Task: estimate the rev-vdW-DF2 result for a single O-for-Si substitution 5.1 Å under the mixed Si–Ti termination of Ti5Si3(0001) (O relaxes off the site).
Answer: height h of O above the top atoms of the bare surface -5.69 Å, O displacement from the ideal lattice site 0.95 Å, shortest O–Ti distance 2.00 Å, q_Bader(O) -1.31 e and largest shift in a host atom's position 0.22 Å